AgGa4GeSb3 (space group P-43m, No. 215) was studied in r2SCAN+D4, where its magnetic moment per atom equals 0.00 μB/atom.
Within DFT-r2SCAN, PdSi6 (space group P2_1/m, No. 11) is found to have an enthalpy of formation of -0.05 eV atom⁻¹.
Ga5C4 (space group P6_3/mmc, No. 194) was studied in DFT-r2SCAN, where its enthalpy of formation equals 0.53 eV atom⁻¹.
Mo6Fe5BeB6 (space group Pmn21) was studied in DFT-r2SCAN, where its G equals 168 GPa and its Young's modulus of elasticity equals 416 GPa.
Within r2SCAN+U, chromium(III) vanadate (space group P4_1, No. 76) is found to have a G of 77 GPa and a Young's modulus of elasticity of 196 GPa.
Within r2SCAN+rVV10, Ba5Sb4 (space group Cmce, No. 64) is found to have an atomic volume of 40.7 Å3/atom.
ScInO3 (space group C2/m, No. 12) was studied in DFT-r2SCAN, where its enthalpy of formation equals -2.76 eV atom⁻¹.
Pd2HfO5 (space group P2/m, No. 10) was studied in DFT-r2SCAN, where its magnetic moment per atom equals 0.00 μB/atom.